Simulation summary

yttrium palladium gold germanide (Y2PdAu3Ge4) in #115 by r2SCAN -> L* value 79, color coordinate a* 0.00, CIELAB b* (+ yellow, − blue) 4, chroma (C*ab) 4
platinum gallium antimonide (Pt3Ga2Sb) in #63 by r2SCAN -> absorptive part of the interband relative permittivity at 0.5 eV 93, absorptive part of the interband relative permittivity at 0.75 eV 56, absorptive part of the interband relative permittivity at 1 eV 37, absorptive part of the interband relative permittivity at 1.25 eV 26, absorptive part of the interband relative permittivity at 1.5 eV 18, absorptive part of the interband relative permittivity at 2 eV 11
BaB12H12 in #159 by r2SCAN -> mean atoms-in-molecules (AIM) basin volume for Ba 25.8 Å3, mean atoms-in-molecules (AIM) basin volume for B 6.6 Å3, mean atoms-in-molecules (AIM) basin volume for H 11.2 Å3
CaLaCrTaO6 in #7 by r2SCAN+U -> G-modulus 61.1 GPa, Young's modulus E 158 GPa, Poisson's ratio 0.30, ρ 6.56 g/cm3, bulk modulus (K) 118 GPa, universal anisotropic index 0.87
Y2Sc4Te9 in P-3c1 by r2SCAN+rVV10 -> DOS-weighted average of E − E_VBM over occupied Te 5p states -2.35 eV
schneiderhöhnite (Fe4As5O13) by r2SCAN+U -> mean Bader effective charge QB of Fe 1.85 e, mean Bader effective charge QB of As 1.80 e, mean Bader effective charge QB of O -1.26 e
strontium rhodium oxide (Sr3Rh2O7) in #139 by r2SCAN -> Drude plasma frequency 2.99 eV, root mean square (RMS) electron velocity on the Fermi surface 3.42 ×10⁵ m/s, ρλ 20.1 ×10⁻¹⁶ Ω m², smallest intraband plasma frequency 0.30 eV, largest intraband plasma frequency 3.65 eV, resistivity–mean free path product along the best axis 13.5 ×10⁻¹⁶ Ω m²
iron gallium oxide (Fe11Ga13O32) in #2 by HSE06 -> calculated lowest direct bandgap 1.08 eV
potassium lithium niobium bromide (KLiNbBr6) in #15 by r2SCAN+rVV10 -> fully spin-polarised energy range at the top of the valence band 1.85 eV, E_CBM(opposite spin) − E_CBM 0.47 eV
AgZr2TeO8 in #12 by HSE06 -> calculated lowest direct bandgap 2.25 eV, calculated electronic band gap Eg with SOC included 2.09 eV
Zr2Pd2Ag2InAl in #115 by r2SCAN -> electric field gradient Vzz at In 1.66 ×10²¹ V/m², In quadrupolar asymmetry parameter ηQ 0.00, magnitude of CQ(In) 31.0 MHz, frequency of the uppermost In NQR line 5.16 MHz, electric field gradient Vzz at Al 0.32 ×10²¹ V/m², Al quadrupolar asymmetry parameter ηQ 0.00
titanium platinum germanide (Ti2Pt9Ge) in #123 by r2SCAN (remark: metallic, and in good metals electrons carry most of the heat) -> bulk modulus divided by modulus of rigidity 2.90, longitudinal sound velocity 4.49 km/s, speed of sound (transverse waves) 2.18 km/s, average sound speed v_avg 2.45 km/s, Debye temperature TD 295 K, amorphous limit of the lattice thermal conductivity 0.81 W/m·K
La2RhGa10 intermetallic in #139 by r2SCAN -> number of electrons in occupied 5d states per La atom 2.1, occupied La 5d band center relative to the Fermi level -2.70 eV, number of electrons in occupied 4f states per La atom 0.2, occupied La 4f band center relative to the Fermi level -1.36 eV, number of electrons in occupied 4d states per Rh atom 8.4, occupied Rh 4d band center relative to the Fermi level -2.68 eV
Sr2GeSe4 in P21/m by r2SCAN+rVV10 -> m*h,b 0.24 m0, hole effective mass perpendicular to the bc plane 2.0 m0, hole mass parallel to the c-axis 3.3 m0
barium lanthanum chromium nitride (BaLa2CrN4) in #63 by r2SCAN -> volume per atom 18 A^3/atom
VFe14Al intermetallic in #65 by r2SCAN -> net spin moment 2.1 μ_B/atom
Sr2Ir4Sn3Ge in P-4m2 by r2SCAN -> number of electrons in occupied 5d states per Ir atom 8.3, occupied Ir 5d band center relative to the Fermi level -2.57 eV, number of electrons in occupied 5s states per Sn atom 1.5, occupied Sn 5s band center relative to the Fermi level -8.07 eV, number of electrons in occupied 5p states per Sn atom 2.8, occupied Sn 5p band center relative to the Fermi level -3.52 eV
cesium neptunium bromide (Cs2NpBr8) in #12 by r2SCAN+rVV10 shifted to the HSE06 gap -> refractive index nb at 589 nm 1.71, principal refractive index at 589 nm (axis inclined 54° to c) 1.74, 589 nm refractive index along an indicatrix axis inclined at 24° to a 2.23
barium manganese chloride (BaMnCl4) in #141 by r2SCAN+U+rVV10 -> ΔHf -2.2 eV per atom
braunite (Mn7SiO12) by HSE06 -> max. abs. magnetic moment per Mn atom (within atomic spheres) 4.26 Bohr magnetons
Rb2Li2PbO4 in C2/m by r2SCAN shifted to the HSE06 gap -> static refractive index n(0) 1.92, ε_inf 3.69, refractive index n (λ = 589 nm) 1.99, Δn (long-wavelength limit) 0.092, 589 nm birefringence 0.107, Abbe number Vd 16
Mn4GaAl intermetallic in #2 by r2SCAN -> C24 0.5 GPa, C25 25.1 GPa, C26 -9.0 GPa, C34 -8.8 GPa, C35 7.5 GPa, C36 2.5 GPa
FePd2Pt intermetallic in #123 by r2SCAN -> calculated band-gap energy 0.0 eV
ZrNi6Ga6 intermetallic in #71 by r2SCAN -> shortest Ni–Ga bond length 2.44 Å, nearest-neighbour Ni–Ni distance 2.46 Å, shortest Zr–Ga bond length 2.74 Å